Q: What does r2SCAN give for AgAu2Sn in Pmm2, #25 (+3.6% uniaxial strain along [010]) (remark: doubtful: the k-mesh, or the interpolation on it, may be too coarse)?
A: The energy difference ΔE with respect to the unstrained lattice is 3.344 meV atom⁻¹ and the uniaxial stress σ (positive in tension) is 0.788 GPa.

Task: estimate the PET-OMAD-S (machine-learned potential) result for NbW2MoSi8 in P2/m, #10 (+1% biaxial strain in the (010) plane).
Answer: energy difference ΔE with respect to the unstrained lattice 3.375 meV atom⁻¹ and avg. in-plane stress (+ = tension) 4.004 GPa